Simulation summary

r2SCAN+rVV10 gives rhombohedral neptunyl fluoride (R3̄m) a bulk elastic modulus of 44 GPa.

DFT (r2SCAN) predicts that rhombohedral La₄Mg (R3̄m) has a ⟨q_Bader⟩(La) of 0.21 e and a ⟨q_Bader⟩(Mg) of -0.85 e.

r2SCAN with spin–orbit coupling predicts that tetragonal K₂AuBr₇ (I4/mmm) has a spin-orbit-induced spin splitting in the valence band of 0.00 meV, a spin-splitting parameter α of the valence band of 0.00 eV Å, a spin splitting ΔCB of 0.00 meV and a spin-splitting parameter α of the conduction band of 0.00 eV Å.

DFT (r2SCAN) gives TiMo3N4 (Pm-3m) a plasma frequency ωp of 6.07 eV, a Fermi-surface rms average of vF of 5.11 ×10⁵ m/s, a ρλ of 7.56 ×10⁻¹⁶ Ω m² and a spin polarisation of the current of 4 %.